Calculated properties

cubic Sm in #225, (111) slab, outermost layer Sm, subsurface Sm by r2SCAN → work function 3.22 eV [experiment: Sm (rhombohedral, R-3m): work function 2.7 eV]
ZnO (zinc oxide), Al_Zn–Na_Zn center by HSE06 (remark: a level of Na_Zn may be missing) → binding energy (positive if they attract) (Fermi level at the valence band's top) 0.60 eV, binding energy (positive if they attract) (Fermi level at mid-gap) 0.60 eV, binding energy (positive if they attract) (Fermi level at the conduction band's bottom) 0.60 eV, binding energy (positive if they attract) (between neutral defects) 3.13 eV
orthorhombic MgCd₂O₃ (magnesium cadmium oxide) in #36, (100) slab, outermost layer Cd, subsurface O, from the bulk band edges by r2SCAN → electron affinity 4.81 eV
AlN (aluminum nitride), B_Al–Y_Al center by HSE06 → net spin moment (charge +1) 1 μB, net spin moment (charge 0) 0 μB, net spin moment (charge -1) 1 μB